Q: What does r²SCANh give for TlCuZn10S12 (Cm, no. 8)?
A: The E_form is -0.9 eV per atom.

Task: estimate the r²SCAN+rVV10 result for ordered Ga0.5Al0.5Sb (I-42d, no. 122).
Answer: E_form -0.2 eV per atom

Task: estimate the r²SCAN+rVV10 result for NaMo3Se3 (Pnma).
Answer: E_form -0.7 eV per atom

Experimentally, LiAlSiO4 (β-eucryptite) has a formation enthalpy of -2060 kJ/mol, or -3.0494 eV/atom (single crystal, 298 K).
Q: What does r2SCAN meta-GGA give for LiAlSiO4 (Pc)?
A: The E_form is -3.0 eV per atom.

Q: What does r2SCAN meta-GGA give for Pt8Zn (R-3, no. 148)?
A: The E_form is -0.2 eV per atom.

Experimentally, Ga2S3 (Cc) has a formation enthalpy of -122.8 kcal/mol (298 K).
Q: What does HSEsol give for Ga2S3 (P-4m2, no. 115)?
A: The E_form is -0.8 eV per atom.

Q: What does r2SCAN meta-GGA give for Ag2ZnAlF7 weberite?
A: The E_form is -2.6 eV per atom.

Task: estimate the r2SCAN meta-GGA result for LuY4Co4Al3 (Pmc21, no. 26).
Answer: E_form -0.2 eV per atom